DFT results

(1 0 0) tetragonal LaAu2Zn2 surface [I4/mmm, #139], film thickness 8.2 Å by HSE06 -> calculated band gap Eg 0.00 eV
Tl2MnSiSe4 [I-42m], (100) surface, 11.9 Å film by HSE06 (remark: not the ground state) -> calculated band gap Eg 1.09 eV
tetragonal Ga5As3Sb2 [I-4m2, #119] by HISS -> calculated band gap Eg 1.13 eV [observed: GaAs0.6Sb0.4 (alloy, F-43m): band gap 0.95 eV (298 K, E0 transition; flash-evaporated films and bulk samples, optical measurement)]
monoclinic In3Ga3Al4P6Sb4 [Cm, #8] by HSE06 -> calculated band gap Eg 0.26 eV